## YHfN2 [Fd-3m, no. 227]
r2SCAN results
least plasma energy over polarisations: 5.73 eV
ratio of the second-greatest to the greatest of the three principal plasma energies: 1
share of sunlight that a flat surface absorbs: 26 %
transmittance of daylight through a film 10 nm thick: 89 %
plasmonic quality −ε1/ε2 at 633 nm: 5.45
reflectance at 633 nm: 88 %

## GaB4N4 [P-6m2, no. 187]
r²SCAN+rVV10 results
least plasma energy over polarisations: 0.12 eV
ratio of the second-greatest to the greatest of the three principal plasma energies: 1
share of sunlight that a flat surface absorbs: 42 %
transmittance of daylight through a film 10 nm thick: 90 %
plasmonic quality −ε1/ε2 at 1550 nm: 2.27
reflectance at 1550 nm: 63 %

## Li6Cu2ZnGe3 [Imm2, no. 44]
r²SCAN+rVV10 results
least plasma energy over polarisations: 5.51 eV
ratio of the second-greatest to the greatest of the three principal plasma energies: 0.97
share of sunlight that a flat surface absorbs: 37 %
transmittance of daylight through a film 10 nm thick: 85 %
plasmonic quality −ε1/ε2 at 633 nm: 0.83
reflectance at 633 nm: 41 %

## Li2Cu5S5 [R-3m, no. 166]
r2SCAN results
least plasma energy over polarisations: 0.78 eV
ratio of the second-greatest to the greatest of the three principal plasma energies: 1
share of sunlight that a flat surface absorbs: 62 %
transmittance of daylight through a film 10 nm thick: 76 %
plasmonic quality −ε1/ε2 at 633 nm: 0.00
reflectance at 633 nm: 12 %